Computed values

crystal; space group; case; theory; remark; result; expt.
NiCu5; C2/m, No. 12; (010)-oriented surface, 11.3 Å thick film; MEAM (force field); -; surface energy 1.4 J/m²; -
LiMnAsO4 (lithium manganese arsenate); I-4, No. 82; (100)-oriented surface, 7.5 Å thick film; PET-OMat-S (machine-learned potential); -; surface energy 0.6 J/m²; -
ordered In0.5Al0.5P; I-4m2, No. 119; substitutional Zn impurity at the Al site (Zn(Al)), 1 out of 8; PBEsol; -; "calculated widest gap near the Fermi level 1.151 eV; calculated gap between filled and empty levels 0.000 eV"; In0.5Al0.5P (alloy, F-43m): smallest direct gap = 2.61 eV (film, 6e+17 carriers per cm³, p-type cladding layer in laser structure, photoreflectance)
HfSSe; P3m1, No. 156; -; PBE+D3(BJ); -; volume 23 Å³ per atom; -
Cu2GeTe3 (copper germanium telluride); Imm2, No. 44; (100)-oriented surface, 8.5 Å thick film; PBEsol; -; "mean distance to the nearest neighbour 2.531 Å; distance between the film's outermost nuclei 6.945 Å; shortest distance between two atoms 2.487 Å"; -
herzenbergite (tin monosulfide); -; (010)-oriented surface, 8.0 Å thick film; PBE; -; surface energy 0.3 J/m²; -
ordered Sn0.5Ge0.125Si0.375; Pmm2, No. 25; substitutional As impurity at the Si site (As(Si)) (site 1 of 3), dopant: As, 16.7%; PBEsol; doubtful; "net spin moment of the cell 0.000 μB; largest spin moment on one atom 0.000 μB"; -
Sc4Au4SnGe3; P-43m; -; PET-OMat-S (machine-learned potential); -; bulk modulus 91 GPa; -